Simulation summary

* monoclinic C8H8Cd2N16 [P21/c, No. 14]: r2SCAN+rVV10 electron density of states mass 16 m_e, effective density of conduction states at 300 K 1.6e+21 per cm³, distance to the next conduction band 0.00 eV, hole mass 18 m_e, hole density of states mass 14 m_e, effective density of valence states at 300 K 1.4e+21 per cm³
* trigonal CsKReF6 [P-31c, No. 163]: r2SCAN electron density of states mass 30 m_e, effective density of conduction states at 300 K 4.1e+21 per cm³, distance to the next conduction band of its spin 0.00 eV, distance to the conduction bottom of the other spin 0.89 eV, hole density of states mass 30 m_e, effective density of valence states at 300 K 4.2e+21 per cm³
* C5H2S4 [P212121]: r2SCAN+rVV10 electron density of states mass 2.6 m_e, effective density of conduction states at 300 K 1.1e+20 per cm³, distance to the next conduction band 0.00 eV, hole mass 3.2 m_e, hole density of states mass 4.5 m_e, effective density of valence states at 300 K 2.4e+20 per cm³
* Nd7S6Cl9 [P2/c]: r2SCAN+rVV10 electron density of states mass 2.9 m_e, effective density of conduction states at 300 K 1.2e+20 per cm³, distance to the next conduction band 0.07 eV, hole mass 1.3 m_e, hole density of states mass 2.9 m_e, effective density of valence states at 300 K 1.3e+20 per cm³